DFT results

We ran mBEEF on Zr₆SiGe₅ in C2, no. 5 and found that its N(E) within ~0.4 eV of EF is 0.358 states/eV per atom.
We ran HSE06 on the point defect In_Pb in NbTiPb₂O₆ in Fm3̄m, no. 225 (1 in 8) (remark: doubtful) and found that its N(E) within ~0.4 eV of EF is 0.180 states/eV per atom.
We ran AM05 on SnGaCo in Ima2, no. 46 and found that its N(E) within ~0.4 eV of EF is 0.751 states/eV per atom.
We ran r2SCAN+D3(BJ) on the point defect Ga_Nb (next to 3 S and 3 Se) in Sn₂Nb₂S₇Se in P3m1, no. 156 (1 in 6) and found that its N(E) within ~0.4 eV of EF is 0.263 states/eV per atom.
When Al substituting for Si in Pt5PbSi in P4/mmm (1 in 4) is calculated with HSE06, the N(E) within ~0.4 eV of EF is 0.198 states/eV per atom.
We ran PBEsol on PtRhWV in Pmmm, no. 47 and found that its N(E) within ~0.4 eV of EF is 0.635 states/eV per atom.
When the neutral point defect V_Al (next to 9 Al, 2 La and 1 Rh) in Al₁₁RhLa in P1̄, no. 2 (26-atom cell) is calculated with HSE06, the N(E) within ~0.4 eV of EF is 0.324 states/eV per atom.
When the point defect Sr_Ca in Zn₄AgCa in F4̄3m, no. 216 (1 in 4) is calculated with WC, the N(E) within ~0.4 eV of EF is 0.380 states/eV per atom.
When the neutral point defect V_Pd (site 3 of 4) in Pd₉Ti₂Mg in P4/mmm, no. 123 (48-atom cell) is calculated with r2SCAN, the N(E) within ~0.4 eV of EF is 0.537 states/eV per atom.
We ran r2SCAN+SOC on Sn₃HgSbAs in P2₁/m, no. 11 and found that its N(E) within ~0.4 eV of EF is 0.439 states/eV per atom.
We ran HSE06 on the point defect Tl_Ga in GaInAs₂ in R3̄m, no. 166 (1 in 7) and found that its N(E) within ~0.4 eV of EF is 0.427 states/eV per atom.
We ran r2SCAN+SOC on NbSiSe in P4/nmm, no. 129 and found that its N(E) within ~0.4 eV of EF is 0.397 states/eV per atom.